Calculated properties

formula, symmetry, theory, result
ErMn₆Sn₄Ge₂, #191, PBE, lattice constant a 5.337 Å; lattice constant c 8.700 Å
La₅Sn₃, #193, PET-OMat-S (machine-learned potential), formation energy -0.71 eV per atom